Computed values

crystal, symmetry, system, method, remark, top optical phonon [cm-1]
GaScZr, I4mm, lattice fixed to that of ScZrAl, HSE06 hybrid DFT, without LO-TO splitting, 231
Re₃Si₄, I4/mmm, pressurized to 8 GPa, PET-MAD-S 1.6 (machine-learned potential), without LO-TO splitting, 442
Ag₄NiSn, C2/m, -, GGA-PBEsol, without LO-TO splitting, 195
Cl₆Rb₃Y, R-3, lattice fixed to that of Rb₃LaCl₆, r2SCAN meta-GGA, without LO-TO splitting, 252
HfNbSi₂Y₂, P-4m2, -, PET-OMat-S (machine-learned potential), without LO-TO splitting, 274
TaPtSe3Te, Cm, -, rVV10, without LO-TO splitting, 247
BaCaNi2Si2, P4mm, -, GGA-PBEsol, without LO-TO splitting, 355
L12 NiPt₃, -, -, GGA-PBEsol, without LO-TO splitting, 214
CaGaSrZn, Amm2, -, PET-OMat-S (machine-learned potential), doubtful: it relaxed to a cell whose proportions differ from the given one's by over 8%; without LO-TO splitting, 165
Al₃CoTi₂, P4/mmm, lattice fixed to that of Mn₂CoAl₃, MACE-MPA-0 (machine-learned potential), without LO-TO splitting, 468
F₆Tl₂Zr, P-3m1, (0001) plane strained biaxially by +1%, GGA-PBEsol, without LO-TO splitting, 563
Ni₂O₇PbSn₂, I4/mmm, lattice fixed to that of BaNi₂Sn₂O₇, SevenNet-0 (machine-learned potential), without LO-TO splitting, 675
C₄VW₃, Pmm2, -, GGA-PBEsol, without LO-TO splitting, 766
AsCdP, I2₁2₁2₁, -, r2SCAN meta-GGA, without LO-TO splitting, 364
Ag₂Cu₃Ni, P-3m1, -, PET-OMAD-S (machine-learned potential), without LO-TO splitting, 273
Rh₃Si, I4/mcm, -, GGA-PBEsol, without LO-TO splitting, 407